{"formula": "tetragonal YC2", "sg": "I4/mmm", "xc": "RPBE + Boltzmann transport", "remark": "the same calculation in r2SCAN missed its lab check", "phonon-limited resistivity at 295 K (along a) [μΩ cm]": 21.7, "phonon-limited resistivity at 295 K (along c) [μΩ cm]": 11.6, "phonon-limited resistivity at 295 K (averaged over directions) [μΩ cm]": 16.8}
{"formula": "ScNi", "sg": "Pm-3m", "xc": "RPBE + Boltzmann transport with electron-phonon scattering", "remark": "the same calculation in r2SCAN missed its lab check", "phonon-limited resistivity at 295 K [μΩ cm]": 8.41, "electron mean free path at 295 K, as ρλ over the phonon-limited resistivity [nm]": 8.86}
{"formula": "AlB2-type ZrB2", "xc": "PBEsol + Boltzmann transport with electron-phonon scattering", "remark": "the same calculation in r2SCAN missed its lab check", "phonon-limited resistivity at 295 K (along a) [μΩ cm]": 4.33, "phonon-limited resistivity at 295 K (along c) [μΩ cm]": 5.45, "phonon-limited resistivity at 295 K (from the conductivity's mean over directions) [μΩ cm]": 4.64, "electron mean free path at 295 K, as ρλ over the phonon-limited resistivity [nm]": 49.3}
{"formula": "cubic ScAu", "sg": "Pm-3m", "xc": "RPBE + Boltzmann transport with electron-phonon scattering", "remark": "the same calculation in r2SCAN missed its lab check; the lattice has imaginary phonons at 295 K in one or more functionals", "phonon-limited resistivity at 295 K [μΩ cm]": 34.1, "electron mean free path at 295 K, as ρλ over the phonon-limited resistivity [nm]": 2.91}
{"formula": "Ni2ZnGe", "sg": "Fm-3m", "xc": "r2SCAN + Boltzmann transport", "remark": "this method missed its lab check; the mean free path is too short for Boltzmann transport to be reliable", "phonon-limited resistivity at 295 K [μΩ cm]": 14.2, "phonon-limited resistivity at 373 K [μΩ cm]": 18.1, "phonon-limited resistivity at 673 K [μΩ cm]": 32.8}
{"formula": "rhombohedral Mg2Ni3P", "sg": "R-3m", "xc": "r2SCAN + Boltzmann transport", "remark": "this method missed its lab check", "phonon-limited resistivity at 295 K (along a) [μΩ cm]": 25.5, "phonon-limited resistivity at 295 K (along c) [μΩ cm]": 9.34, "phonon-limited resistivity at 295 K (averaged over directions) [μΩ cm]": 16.2}
{"formula": "β-MoGe2", "sg": "I4/mmm", "xc": "PBEsol + Boltzmann transport with electron-phonon scattering", "remark": "the same calculation in r2SCAN missed its lab check", "phonon-limited resistivity at 295 K (along a) [μΩ cm]": 46.9, "phonon-limited resistivity at 295 K (along c) [μΩ cm]": 20.1, "phonon-limited resistivity at 295 K (from the conductivity's mean over directions) [μΩ cm]": 32.5, "electron mean free path at 295 K, as ρλ over the phonon-limited resistivity [nm]": 10.6}
{"formula": "orthorhombic IrGe", "sg": "Pnma", "case": "axes b < a < c", "xc": "r2SCAN + Boltzmann transport with electron-phonon scattering", "remark": "this method missed its lab check", "phonon-limited resistivity at 295 K (along a) [μΩ cm]": 72.9, "phonon-limited resistivity at 295 K (along b) [μΩ cm]": 20.9, "phonon-limited resistivity at 295 K (along c) [μΩ cm]": 36.9, "phonon-limited resistivity at 295 K (from the conductivity's mean over directions) [μΩ cm]": 33.9, "electron mean free path at 295 K, as ρλ over the phonon-limited resistivity [nm]": 3.11}
{"formula": "TiNi2Cu", "sg": "Pmmn", "case": "axes a < c < b", "xc": "r2SCAN + Boltzmann transport with electron-phonon scattering", "remark": "this method missed its lab check", "phonon-limited resistivity at 295 K (along a) [μΩ cm]": 10.3, "phonon-limited resistivity at 295 K (along b) [μΩ cm]": 12.4, "phonon-limited resistivity at 295 K (along c) [μΩ cm]": 27.8, "phonon-limited resistivity at 295 K (from the conductivity's mean over directions) [μΩ cm]": 14.0, "electron mean free path at 295 K, as ρλ over the phonon-limited resistivity [nm]": 8.26}
{"formula": "tetragonal YNi2Ge2", "sg": "I4/mmm", "xc": "r2SCAN with spin–orbit coupling + Boltzmann transport", "remark": "the same calculation in r2SCAN missed its lab check", "phonon-limited resistivity at 295 K (along a) [μΩ cm]": 29.3, "phonon-limited resistivity at 295 K (along c) [μΩ cm]": 15.3, "phonon-limited resistivity at 295 K (averaged over directions) [μΩ cm]": 22.4}
{"formula": "cubic MgIn3", "sg": "Pm-3m", "xc": "r2SCAN + Boltzmann transport with electron-phonon scattering", "remark": "this method missed its lab check", "phonon-limited resistivity at 295 K [μΩ cm]": 8.05, "electron mean free path at 295 K, as ρλ over the phonon-limited resistivity [nm]": 12.0}
{"formula": "C40 TaSi2", "sg": "P6222", "xc": "r2SCAN + Boltzmann transport with electron-phonon scattering", "remark": "this method missed its lab check", "phonon-limited resistivity at 295 K (along a) [μΩ cm]": 37.5, "phonon-limited resistivity at 295 K (along c) [μΩ cm]": 20.5, "phonon-limited resistivity at 295 K (from the conductivity's mean over directions) [μΩ cm]": 29.4, "electron mean free path at 295 K, as ρλ over the phonon-limited resistivity [nm]": 6.76}